| formula | case | functional | remark | isotropic ¹⁷O hyperfine constant a_iso [MHz] | ¹⁷O hyperfine coupling Axx (smallest-magnitude principal value) [MHz] | intermediate-magnitude ¹⁷O A-tensor principal component [MHz] | ¹⁷O hyperfine principal value (largest in magnitude) [MHz] |
|---|---|---|---|---|---|---|---|
| amorphous In-Ga-Zn oxide (In:Ga:Zn = 3:1:1) | O atom (neighbours Zn at 1.99 Å (which has 4 O), Zn at 2.08 Å (5 O), In at 2.17 Å (5 O), Zn at 2.22 Å (4 O); H at 1.99 Å; 1.99 Å from the defect) with the most spin in its sphere at interstitial H (charge 0; as H on metal; nearest metals In at 1.9 Å, Ga at 2.0 Å, Zn at 2.4 Å, In at 3.5 Å and Zn at 3.6 Å) | HSE06 on r2SCAN geometries | a learned potential made the glass; the structure isn't a minimum in HSE06; this form is never the stable one in HSE06 | -53.0 | 11.0 | 12.0 | -181 |
| amorphous GaZnO_x (Ga/Zn = 1/2) | O atom (neighbours Zn at 1.93 Å (which has 4 O), Zn at 1.97 Å (4 O), Ga at 1.99 Å (3 O), Zn at 2.28 Å (5 O); 2.59 Å from the defect) at an O vacancy (charge +1; the missing O was bonded to 1 Ga and 2 Zn; nearest metals Ga at 1.7 Å, Zn at 2.0 Å, Zn at 2.3 Å, Ga at 3.2 Å and Ga at 3.5 Å) | HSE06 on r2SCAN geometries | not checked against measurements; a learned potential made the glass; this form is never the stable one in HSE06 | -59.3 | -47.1 | -47.2 | -83.6 |
| In-Ga-Zn oxide (amorphous, 1:1:4 metal atomic ratio) | O atom (neighbours Zn at 1.92 Å (which has 4 O), Zn at 2.01 Å (4 O), In at 2.18 Å (4 O), In at 2.21 Å (6 O); 3.31 Å from the defect) at an O vacancy (charge +1; the missing O was bonded to 2 In and 2 Zn; nearest metals In at 1.7 Å, Zn at 2.0 Å, Zn at 2.3 Å, Ga at 3.0 Å and In at 3.1 Å) | LAK on r2SCAN geometries | not checked against measurements; a learned potential made the glass; this form is never the stable one in HSE06 | -40.6 | -31.6 | -31.8 | -58.6 |
| amorphous GaZnO_x (Ga/Zn = 1/1) | O atom (neighbours Ga at 1.84 Å (which has 4 O), Ga at 1.87 Å (3 O), Zn at 2.03 Å (4 O); 3.14 Å from the defect) at an O vacancy holding one H (charge 0; as H on metal; the missing O was bonded to 2 Ga and 1 Zn; nearest metals Ga at 1.9 Å, Ga at 1.9 Å, Zn at 2.0 Å, Ga at 3.6 Å and Ga at 3.6 Å) | LAK on r2SCAN geometries | not checked against measurements; a learned potential made the glass; it may ionize in a larger cell; this form is never the stable one in HSE06 | -98.0 | -86.0 | -86.0 | -123 |
| amorphous InGaZnO4 (cooled at 3 K/ps) | O atom (neighbours Zn at 1.94 Å (which has 4 O), Zn at 2.05 Å (4 O), In at 2.19 Å (6 O), Zn at 2.22 Å (5 O); 2.35 Å from the defect) at interstitial H (charge 0; as H on metal; nearest metals Zn at 1.8 Å, Zn at 2.1 Å, In at 2.6 Å, Zn at 2.8 Å and In at 3.1 Å) | r2SCAN | a learned potential made the glass; the structure isn't a minimum in HSE06; this form is never the stable one in HSE06 | -19.5 | -1.1 | -1.3 | -56.0 |
| In-Ga-Zn oxide (amorphous, 1:2:1 metal atomic ratio) | O atom (neighbours Ga at 1.83 Å (which has 4 O), Ga at 1.91 Å (3 O), Ga at 1.92 Å (4 O); 2.87 Å from the defect) at an O vacancy (charge +1; the missing O was bonded to 2 Ga and 1 Zn; nearest metals Ga at 1.6 Å, Zn at 2.6 Å, Ga at 2.7 Å, Ga at 2.9 Å and Ga at 3.1 Å) | LAK on r2SCAN geometries | not checked against measurements; a learned potential made the glass; this form is never the stable one in HSE06 | -83.0 | -73.0 | -73.0 | -101 |
| amorphous In-Ga-Zn oxide (In:Ga:Zn = 5:1:3) | O atom (neighbours In at 2.11 Å (which has 5 O), In at 2.14 Å (5 O), In at 2.14 Å (5 O); 2.38 Å from the defect) at an O vacancy (charge +1; the missing O was bonded to 3 In and 1 Zn; nearest metals Zn at 1.8 Å, In at 2.1 Å, In at 2.2 Å, In at 2.8 Å and Zn at 3.0 Å) | r2SCAN | not checked against measurements; a learned potential made the glass; it may ionize in a larger cell; this form is never the stable one in HSE06 | -64.4 | -58.1 | -58.7 | -76.5 |
| In-Ga-Zn oxide (amorphous, 1:1:2 metal atomic ratio) | O atom (neighbours Ga at 1.82 Å (which has 3 O), Zn at 1.96 Å (4 O), In at 2.02 Å (4 O); 2.8 Å from the defect) at an O vacancy holding one H (charge 0; as H on metal; the missing O was bonded to 2 Ga and 1 Zn; nearest metals Ga at 1.9 Å, Zn at 2.5 Å, Ga at 2.7 Å, Zn at 3.1 Å and Zn at 3.2 Å) | HSE06 on r2SCAN geometries | not checked against measurements; a learned potential made the glass; this form is never the stable one in HSE06 | -44.3 | -34.2 | -34.8 | -63.9 |